Calculations on Fe substituting for Ga (site 4 of 4) in InGa4Al3As8 (Pm) (1 in 16) with BEEF-vdW yield a total magnetic moment per cell of 5 Bohr magnetons and a largest local spin magnetic moment μ$_{spin}$ of 3.388 Bohr magnetons.

With r2SCAN meta-GGA, we obtain for O$_{\mathrm{N}}$ in Y$_{9}$In$_{3}$N$_{2}$ (P$\bar{3}$m1, no. 164) (sublattice concentration 1/4) a mean density of states in a window of roughly ±0.4 eV centred on E$_{F}$ of 0.722 states/eV per atom.

With DFT (PBEsol), we obtain for Ti$_{\mathrm{Ru}}^{×}$ in TiRuAl$_{2}$ (F$\bar{4}$3m, no. 216) (32-atom host supercell, chemical potentials taken from the elemental phases) an E$_{f}$ of 2.5 eV.

With BEEF-vdW, we obtain for the (100) surface of Ag2InGaTe4 (I-42m) (15.7 Å film) an ionization energy of 4.8 eV.